Q: What does WC give for CoPtCu [P3m1]?
A: The density of states within about 0.2 eV of the Fermi level is 0.917 states/eV per atom, the mean Fermi velocity is 3.731 10⁵ m/s, the spin polarisation near the Fermi level is -62.02 % and the largest spin moment on one atom is 1.758 μB.

Task: estimate the MACE-MPA-0 (machine-learned potential) result for K3RbSeO4 [R3m].
Answer: elastic constant C11 19.63 GPa, elastic constant C12 5.69 GPa, elastic constant C13 8.94 GPa, elastic constant C33 23.89 GPa and elastic constant C44 8.47 GPa

Q: What does DFT (PBE) give for W [Im-3m]?
A: The density is 18.92 g/cm³, the mean distance to the nearest neighbour is 2.757 Å, the lattice constant a is 3.184 Å and the mean distance from the W site to its 8 nearest neighbours is 2.757 Å.
In experiments on it, the density is 19.3 g/cm³ (cubic) and a = 3.165 Å (cubic, 293 K, asymmetric X-ray film method).

Q: What does DFT-LDA give for In3AlAs4 [Pmm2]?
A: The volume is 26.2 Å³ per atom.

Q: What does optB86b-vdW+U give for HgGaO2 [P4mm]?
A: The calculated band gap is 0.00 eV.

Task: estimate the AM05 result for a nanosheet of AsSbSTe2 (biaxially strained in plane by +3%) (remark: doubtful).
Answer: electron affinity 5.15 eV

Q: What does DFT-LDA give for rock-salt scandium(III) nitride [Fm-3m]?
A: The Poisson's ratio (Hill average) is 0.190, the longitudinal speed of sound in a polycrystal is 10.00 km/s, the transverse speed of sound in a polycrystal is 6.184 km/s and the elastic Debye temperature is 916.6 K.
In experiments on ScN (Fm-3m), the Debye temperature is 721 K.

Task: estimate the GFN1-xTB (tight binding) result for Ga3Al3NAs5 [Pmm2] (biaxially strained by +1.6% in the (001) plane, cell otherwise fixed).
Answer: energy relative to the unstrained cell 4.700 meV/atom and mean in-plane stress, positive in tension 2.111 GPa

Task: estimate the DFT (PBE) result for LiBaAs [P-6m2].
Answer: volume 27.6 Å³ per atom

Q: What does rSCAN give for mercury gallium sulfide [Ama2] (remark: doubtful: it includes the strain energy of another functional's geometry)?
A: The energy relative to the I-4 order is 56.38 meV/atom.

Task: estimate the PBE+U result for Pb2HfTiS6 [Pmm2] (remark: doubtful).
Answer: hole mass (harmonic mean over directions) 0.579 m_e

Task: estimate the PBE+D3(BJ) result for Be4Se3S5 [P1].
Answer: calculated band gap 0.76 eV

Q: What does DFT (PBE) give for TaNbN2 [Cm]?
A: The lattice constant a is 13.68 Å, the lattice constant b is 3.101 Å, the lattice constant c is 6.275 Å, the density is 11.55 g/cm³, the mean distance to the nearest neighbour is 2.171 Å and the β of the conventional cell is 101.9 °.

Task: estimate the CHGNet 0.3.0 (machine-learned potential) result for NiPd [P-3m1] (uniaxial [11-20] strain of -1%).
Answer: energy relative to the unstrained cell 0.538 meV/atom and uniaxial stress, positive in tension -1.319 GPa

Q: What does r2SCAN meta-GGA give for NaBaTiNbO6 [F-43m]?
A: The volume is 12.5 Å³ per atom.

Task: estimate the r2SCAN meta-GGA result for Ti2WPtSi4 [Pm] (pressurized to 4 GPa).
Answer: density of states within about 0.2 eV of the Fermi level 0.365 states/eV per atom